Calculated properties

IGZO (ZnInGaO4) in R3m, Pb on the Zn site, modeled as ordered, q = +2 defects at 1E20/cm³, no phonon scattering by electrons or holes | HSE06 (partly with r2SCAN force constants) + T-matrix and Boltzmann transport (remark: the same calculation in r2SCAN missed its lab check on dopants that give free carriers; the defect's scattering is probably a little low; the real, disordered material conducts heat much less well) | mean phonon-defect scattering rate (0.5 THz): 0.045 ns⁻¹ | mean phonon-defect scattering rate (1 THz): 1.0 ns⁻¹ | mean phonon-defect scattering rate (1.5 THz): 12 ns⁻¹ | mean phonon-defect scattering rate (2 THz): 100 ns⁻¹ | mean phonon-defect scattering rate (3 THz): 71 ns⁻¹ | mean phonon-defect scattering rate (4 THz): 71 ns⁻¹